Simulation summary

[r²SCAN] Li₃Ca₂PN₄ (P2₁, no. 4): calculated least direct gap = 3.06 eV
[HSE06] Mg3V2O8 (Cmce): calculated least direct gap = 5.00 eV [measured: optical gap 3.85 eV (fundamental absorption boundary, optical absorption)]
[HSE06] MgSc₄Al₆O₁₆ (C2, no. 5): calculated least direct gap = 5.47 eV
[HSE06] Gd₃Y₅O₁₂ (P1, no. 1): calculated least direct gap = 5.44 eV
[HSE06] InSbO2F4 (P2/c): calculated least direct gap = 3.20 eV, calculated band gap with spin-orbit coupling = 3.14 eV
[HSE06] CsAg₄I₅ (P2₁3, no. 198): calculated least direct gap = 2.95 eV
[HSE06] Cs₂B₆H₆ (Fm3̄m, no. 225): calculated least direct gap = 5.34 eV, calculated band gap with spin-orbit coupling = 5.16 eV
[r²SCAN+rVV10] Li2VF6 (P2/m): calculated least direct gap = 0.67 eV